First-principles data

## AlPSb2Sr3 [Cmce]
HSE06 results
calculated bandgap: 1.2 eV

## Co5Ni7ZnSi12 [Pmm2]
r2SCAN results
ρ: 6.12 g cm⁻³
ΔE vs. competing phases: 141 meV atom⁻¹
crystal binding energy relative to isolated atoms: 4.87 eV atom⁻¹
DOS at E_F: 0.31 per eV per atom

## AsPtSb [P2_13]
r2SCAN results
calculated bandgap: 0.1 eV

## Mg3Mo3O8 [P2_1]
r²SCAN+U results
largest site-resolved magnetic moment: 1.69 Bohr magnetons
magnetic polarization J: 0.00 T
energetic preference for ferromagnetism over the lowest-lying alternative ordering: -131 meV per magnetic atom

## Au11Bi6ReSb12Te6 [P-3]
r2SCAN results
net magnetic moment μ: 0.0 μ_B/atom

## PbSn2I6 [P-31m]
HSE06 results
calculated minimum direct energy gap: 2.61 eV
ρ: 4.78 g cm⁻³
ΔE vs. competing phases: 1 meV atom⁻¹

## rutile vanadium dioxide
r2SCAN results
rigidity modulus: 120 GPa
Young's modulus of elasticity: 310 GPa

## kesterite BeCu2Se4Sn
r²SCAN+rVV10 results
mean atomic volume: 21 Å^3/atom

## (1 0 0)-oriented Cu2S2Se2SiZn surface [P-4c2], slab: large
the study of adsorption in HSE06+D4 (starting from r²SCAN's structures) results
HSE06-D4 adsorption energy of CO: -0.94 eV

## AlPtRuSbTa2 [R3m]
r2SCAN results
ρ: 11.79 g cm⁻³
ΔE vs. competing phases: 76 meV atom⁻¹
crystal binding energy relative to isolated atoms: 6.22 eV atom⁻¹

## AlB4HN4O6Si2 [P-1]
r2SCAN results
mean atomic volume: 10 Å^3/atom

## Ga16O40RhSbSn6 [P1]
r²SCANh results
mean atomic volume: 12 Å^3/atom